First-principles data

Crystal & Symmetry & Method & Result \\
\hline
CrLiCl2F2 & P-421m & r2SCAN+U & spin polarisation of a current along its best direction 0.0 %; largest altermagnetic splitting 0.00 eV; mean altermagnetic splitting 0.000 eV; lead of the best altermagnetic order over the best other -0.7 meV per magnetic atom \\
cobalt tetrafluoride & P21/c & r2SCAN+U & spin polarisation of a current along its best direction 0.0 %; largest altermagnetic splitting 0.00 eV; mean altermagnetic splitting 0.000 eV; lead of the best altermagnetic order over the best other -12.0 meV per magnetic atom \\
lanthanum cobaltite & Imma & r2SCAN+U & spin polarisation of a current along its best direction 0.0 %; largest altermagnetic splitting 0.00 eV; mean altermagnetic splitting 0.000 eV \\
cobaltkieserite (CoSO4·H2O) & - & r2SCAN+U & spin polarisation of a current along its best direction 0.0 %; largest altermagnetic splitting 0.00 eV; mean altermagnetic splitting 0.000 eV; lead of the best altermagnetic order over the best other -2.3 meV per magnetic atom \\
spinel Cu2GeO4 & I41/amd & DFT-r2SCAN & spin polarisation of a current along its best direction 0.0 %; largest altermagnetic splitting 0.00 eV; mean altermagnetic splitting 0.000 eV; lead of the best altermagnetic order over the best other -20.3 meV per magnetic atom \\
Mn2K3Cl7 & I4/mmm & r2SCAN+U & spin polarisation of a current along its best direction 0.0 %; largest altermagnetic splitting 0.00 eV; mean altermagnetic splitting 0.000 eV \\
VCO3 & R-3c & r2SCAN+U & spin polarisation of a current along its best direction 0.0 %; largest altermagnetic splitting 0.00 eV; mean altermagnetic splitting 0.000 eV; lead of the best altermagnetic order over the best other -6.3 meV per magnetic atom \\
nickel oxide hydroxide & Pmn21 & r2SCAN+U & spin polarisation of a current along its best direction 0.0 %; largest altermagnetic splitting 0.00 eV; mean altermagnetic splitting 0.000 eV; lead of the best altermagnetic order over the best other -221.1 meV per magnetic atom \\
Mo2CsI2Br5 & I-42d & r2SCAN+U+rVV10 & spin polarisation of a current along its best direction 0.0 %; largest altermagnetic splitting 0.00 eV; mean altermagnetic splitting 0.000 eV; lead of the best altermagnetic order over the best other -0.7 meV per magnetic atom \\
hexagonal perovskite cesium copper trichloride & P6122 & r2SCAN+rVV10 & spin polarisation of a current along its best direction 0.0 %; largest altermagnetic splitting 0.00 eV; mean altermagnetic splitting 0.000 eV; lead of the best altermagnetic order over the best other -8.1 meV per magnetic atom \\
InOs2O6 & P42/mnm & DFT-r2SCAN & spin polarisation of a current along its best direction 0.0 %; largest altermagnetic splitting 0.00 eV; mean altermagnetic splitting 0.000 eV; lead of the best altermagnetic order over the best other -29.3 meV per magnetic atom \\
Mn2O5As & C2/c & r2SCAN+U & spin polarisation of a current along its best direction 0.0 %; largest altermagnetic splitting 0.00 eV; mean altermagnetic splitting 0.000 eV; lead of the best altermagnetic order over the best other -9.5 meV per magnetic atom \\